{"formula": "WPtAu", "sg": "P4/nmm", "xc": "HSE", "calculated VBM–CBM gap [eV]": 0.00}
{"formula": "W₂P", "sg": "I4/mcm, No. 140", "case": "keeping the W₂B lattice", "xc": "HSE12s", "calculated VBM–CBM gap [eV]": 0.00}
{"formula": "In₅AlP₆", "sg": "P3m1, No. 156", "case": "keeping the In₅AlAs₆ lattice", "xc": "mTASK", "calculated VBM–CBM gap [eV]": 1.56}
{"formula": "ordered Ta₀.₅Nb₀.₅CoSi₀.₅Ge₀.₅", "sg": "I4̄, No. 82", "xc": "DD-r²SCANH", "calculated VBM–CBM gap [eV]": 1.60}
{"formula": "ordered Sr₁.₅Ca₀.₅SnO₄", "sg": "Pm, No. 6", "xc": "HSE", "calculated VBM–CBM gap [eV]": 4.26}
{"formula": "PbSe₂", "sg": "I4/mcm, No. 140", "case": "uniaxially strained by +1.5% along [100], zero transverse strain", "xc": "sX-LDA", "calculated VBM–CBM gap [eV]": 0.00}
{"formula": "ordered CaAs₀.₂₅P₂.₇₅", "sg": "P1, No. 1", "xc": "DSH", "calculated VBM–CBM gap [eV]": 1.93}
{"formula": "Mg₄Rh₃Ir", "sg": "R3̄m, No. 166", "xc": "HSE", "calculated VBM–CBM gap [eV]": 0.00}
{"formula": "Pt2IBr3", "sg": "P1", "case": "-3% biaxial strain in the (001) plane", "xc": "DD-RSH-CAM", "calculated VBM–CBM gap [eV]": 2.87}
{"formula": "Mg₂Sn₂GeO₈", "sg": "C2, No. 5", "xc": "AM05", "calculated VBM–CBM gap [eV]": 2.56}
{"formula": "ordered In₁.₅Ga₀.₅S₂Te", "sg": "Cm, No. 8", "xc": "GGA-PBEsol", "calculated VBM–CBM gap [eV]": 0.00}
{"formula": "Y₄AgIn", "sg": "P4/mmm, No. 123", "xc": "HSE12s+SOC", "calculated VBM–CBM gap [eV]": 0.00}